DFT results

amorphous InGaZnO4 (a-InGaZnO4), O atom (bonded to 4 Zn; 3.71 Å from the defect) at interstitial H (charge -1; as a hydroxyl; nearest metals Zn at 2.3 Å, Zn at 2.5 Å, Ga at 2.6 Å, Zn at 2.6 Å and Ga at 2.7 Å)
functional: HSE06 on r2SCAN geometries
remark: such values missed their lab check; a learned potential made the glass; metals trap two of the electrons, and in HSE06 such forms are almost never as stable as charge +1
¹⁷O quadrupolar coupling constant C_Q: -1.96 MHz